DFT results

compound  system  functional  remark  result
CH3CCHC adsorbed on Ru(10-11)  -  rev-vdW-DF2  -  total net Bader charge summed over the adsorbate atoms -0.84 e; adsorption-induced work function shift Δφ for a surface area of 0.93 nm² per adsorbate -0.62 eV; upper end of the adsorbate's harmonic vibrational spectrum 2981 1/cm
Ir(PF3) adsorbed on Ir(111)  -  rev-vdW-DF2  -  total net Bader charge summed over the adsorbate atoms -0.02 e; adsorption-induced work function shift Δφ for a surface area of 1.03 nm² per adsorbate -0.10 eV; upper end of the adsorbate's harmonic vibrational spectrum 838 1/cm
F adatom on clean α-Al2O3(1-102)  coverage 0.82 per nm²  r²SCAN+rVV10  the gap nearly closes, so it's sensitive to the cell and method  q_ads (Bader, net) -0.89 e; adsorbate-induced shift of the vacuum level 0.61 eV; adsorbate magnetic moment, Hirshfeld spin analysis, magnitude 0.00 Bohr magnetons
MoO2Cl2(ads) on Si-precovered Mo(110) with an Si areal density of 10.7 × 10^14 cm⁻²  1.12 nm² cell  rev-vdW-DF2  an adsorbed state may be short-lived  total net Bader charge summed over the adsorbate atoms -1.40 e; change in work function due to adsorption 0.30 eV; upper end of the adsorbate's harmonic vibrational spectrum 991 1/cm